Within PBEsol ΔSCF on r2SCAN+rVV10 geometries, an O atom (bonded to O, and to In of the surface) of intact adsorbed O2 on bare (110) face of InP (0.68 nm⁻² coverage) (remark: not checked against measurements; a bond of the surface opens; less sure, as electrons probably drifted into a level that the hole pulls down) is found to have an O 1s core-level shift with respect to O bound to 2 H atoms in gaseous H₂O of -4.03 eV.
Within RPBE//rev-vdW-DF2, the reaction Si3H8* → SiH3SiH2* + SiH3* on Si-terminated CoSi2(111) precovered with 2.7 Me-amd per nm² (1.49 nm² cell, Me-amd: N,N'-dimethylacetamidinate) (remark: the layer has a lower arrangement that the search missed; the barrier may be too high, as the path starts above the reactants' lowest state; the layer rearranges into a higher form than its reference, and a lower one may exist; the clean surface's cell may differ in width) is found to have a ΔΔE_TS (covered − clean, each vs. gas phase) of 1.24 eV.
Within rev-vdW-DF2, Pt(111) with adsorbed CCHCHCCCHCHC is found to have a net charge of the adsorbed species by Bader analysis of -0.29 e, an adsorbate-induced work function change, one adsorbate per 1.29 nm² of -1.11 eV and a wavenumber of the stiffest harmonic adsorbate mode of 3100 cm^-1.
Within rev-vdW-DF2, an ordered monolayer of the thiol C10H5F17S (R-SH → RS* + ½ H2, R = 1H,1H,2H,2H-perfluorodecyl) on bare WC(0001), ending in W (1-molecule cell, 3.42 molecules/nm²) (remark: this kind of calculation missed its lab check; such tilts were far too large) is found to have a tail tilt angle θ from the surface normal of 31 degrees.